Simulation summary

Compound  System  Method  Remark  Result
Ta2O5 (amorphous)  reaction Ta-O + H2S → Ta-SH + H-O of one molecule with one Ta-O bond, local environment of one typical 1.9 Å bond before the molecule approaches: 6 O around the attacked Ta, 2 Ta around the departing O, with a 141° bond angle at the latter  r²SCAN+rVV10  a learned potential made the glass  Bader charge of the attacked Ta 2.90 e; Bader charge of the leaving O -1.15 e
Ta3N5 (amorphous)  reaction Ta-N + H2 → Ta-H + H-N of one molecule with one Ta-N bond, at one 2.15 Å bond picked as typical, with the attacked Ta bonded to 6 N, and the leaving N to 4 Ta at angles of 77°, 103° and 163° to the bond, with the molecule beside it, before it reacts  r²SCAN+rVV10  a learned potential made the glass; other bonds change too  Bader charge of the attacked Ta 2.55 e; Bader charge of the leaving N -1.57 e; Bader charge of the molecule's attacking H -0.01 e; Bader charge of the transferred H -0.02 e